{"formula": "La6ScIn5", "sg": "P2/m, no. 10", "xc": "r2SCAN meta-GGA", "bulk modulus [GPa]": 44}
{"formula": "KNb2PS10", "sg": "Pca21, no. 29", "xc": "r2SCAN+rVV10", "bulk modulus [GPa]": 23}
{"formula": "NiRhGe2", "sg": "Pmc21, no. 26", "xc": "r2SCAN meta-GGA", "bulk modulus [GPa]": 162}
{"formula": "ScZrCo", "sg": "Cm", "xc": "r2SCAN meta-GGA", "bulk modulus [GPa]": 87}